formula & case & functional & remark & largest depth attained by Xe along the inward normal from the uppermost host atom (negative above it) [Å] & closest-approach distance r$_{min}$ of the projectile to any chlorine atom [Å] & closest-approach distance r$_{min}$ of the projectile to any silicon atom [Å] & maximum E$_{recoil}$ over all Si atoms of the slab [eV] & maximum E$_{recoil}$ over all Cl atoms of the slab [eV] \\
\hline
initially clean Si(100)-p(2×2) buckled-dimer surface with Cl at a coverage of 10.2 × 10¹⁴ cm⁻² & one impact of a neutral 25 eV Xe atom, normal incidence, aimed 0.1 Å from the highest Si atom, on a line passing 1.85 Å from an Cl 1.0 Å above the top and 0.10 Å from an Si at the top, slab at 0 K & r²SCAN molecular dynamics & one trajectory, not a mean & -0.62 & 2.48 & 2.02 & 2.83 & 3.46 \\